Computed values

Task: estimate the DD-RSH-CAM result for Ru replacing Zr in monoclinic ZrO₂ (space group P2₁/c).
Answer: distance between Ru and its nearest neighbor O in the +4 charge state 1.88 Å, off-centre displacement of the Ru atom at charge +4 0.22 Å, distance between Ru and its nearest neighbor O in the +3 charge state 1.89 Å, off-centre displacement of the Ru atom at charge +3 0.16 Å, distance between Ru and its nearest neighbor O in the +1 charge state 1.86 Å and off-centre displacement of the Ru atom at charge +1 0.27 Å